Computed values

With GGA-PBEsol, we obtain for As substituting for P (next to 1 Ga and 3 In) in InGaPSb (P3m1) (1 in 8) a lattice constant a of 4.230 Å, a lattice constant c of 14.02 Å, a mean distance from the doped site to its 4 nearest neighbours of 2.583 Å and a change in volume per atom of 0.746 %.

Calculations on a (0001)-oriented surface of β-Si3N4 (4.4 Å thick) with PBE+D3(BJ) yield an electron affinity of 4.61 eV. Experimentally, Si3N4 (amorphous) has an electron affinity of 2.1 eV.

Calculations on Se substituting for I in demicheleite-(I) (BiSI) (Pnma) (1 in 8) with r²SCAN+D4 (remark: doubtful: it includes the strain energy of another functional's geometry) yield a substitution energy of 1.77 eV.

With r²SCAN, we obtain for the (010) surface of CsBaI3 (Pnma) (7.9 Å film) a surface energy of 0.23 J/m2.